Computed values

We ran HSE06 on r2SCAN geometries on an O atom (bonded to 1 Ga and 2 Zn; 3.71 Å from the defect) at an O vacancy holding two H (charge +2; as one H on metal and a hydroxyl; the missing O was bonded to 4 Zn; nearest metals Zn at 2.1 Å, Zn at 2.2 Å, Zn at 2.3 Å, Zn at 2.8 Å and Zn at 3.7 Å) in amorphous gallium-zinc oxide (1:5 Ga:Zn) (remark: such values missed their lab check; a learned potential made the glass) and found that its NQCC C_Q for ¹⁷O is 6.19 MHz.